First-principles data

A nanosheet of S2 Se6 Sn3 Ta1 (space group P2/m, #10) (2 layers) was studied in r2SCAN+D3(BJ)+SOC, where its density of states within about 0.2 eV of the Fermi level equals 0.150 states/eV per atom. Within HSE, a lead-on-indium substitution in barium indate (space group C2/m, #12) (1 in 8) is found to have a substitution energy of 2.28 eV. A neutral tin vacancy defect in Cr2 Sn1 Te4 (space group I4$_{1}$/amd, #141) (28-atom cell) was studied in AM05 (remark: doubtful: the moment doesn't fit the electron count, so bands are partly filled on this k-mesh), where its net spin moment of the cell equals 23.71 μB and its largest spin moment on one atom equals 3.239 μB. Pt3Al2 (space group P63/mmc) was studied in GGA-PBEsol, where its density of states within about 0.4 eV of the Fermi level equals 0.213 states/eV per atom, its shear modulus (Hill average) equals 85.98 GPa, its Young's modulus (Hill average) equals 222.4 GPa, its elastic constant C11 equals 370.9 GPa, its elastic constant C12 equals 138.1 GPa and its elastic constant C13 equals 85.56 GPa.